DFT results

r²SCAN+rVV10 run on La₅P₄S in I4/mmm, tetragonal finished: electric field gradient V_zz at S = -0.78 ×10²¹ V/m², quadrupole asymmetry parameter for sulfur = 0.00, size of the S NMR quadrupolar coupling C_Q = 1.32 MHz, highest NQR transition frequency for S = 0.658 MHz